First-principles data

compound  space group  system  functional  result
WTi2IrO8  Cmm2  at 20 GPa  LDA  density of electronic states g(E) within roughly 0.4 eV on either side of the Fermi level 0.222 states/eV per atom
O1 Si2 Ti3  C2/m  -  r²SCAN  density of electronic states g(E) within roughly 0.4 eV on either side of the Fermi level 0.585 states/eV per atom
Ge1 Ni4 Ti1 Zn2  P4/mmm  P4/mmm order with 67% unlike pairs  GGA-PBEsol  density of electronic states g(E) within roughly 0.4 eV on either side of the Fermi level 0.618 states/eV per atom; E − E(P4/mmm order, 100% unlike pairs) -39.47 meV atom⁻¹
Cr2 Mo8 Ta1  C2/m  on the lattice of TaW2Mo8  LDA  density of electronic states g(E) within roughly 0.4 eV on either side of the Fermi level 0.716 states/eV per atom
tetragonal Nb5Ge3  -  -  optB86b-vdW  density of electronic states g(E) within roughly 0.4 eV on either side of the Fermi level 0.459 states/eV per atom
V2SSe3  Pmn21  -  SCAN+rVV10  density of electronic states g(E) within roughly 0.4 eV on either side of the Fermi level 0.477 states/eV per atom; DOS spin polarization near EF 74.98 %; maximum site-projected spin moment 1.333 μB
In1 Pd3 Sn2  P-6m2  -  BLYP  density of electronic states g(E) within roughly 0.4 eV on either side of the Fermi level 0.510 states/eV per atom
Ga1 Hf4 S8  F-43m  -  MS1  density of electronic states g(E) within roughly 0.4 eV on either side of the Fermi level 0.393 states/eV per atom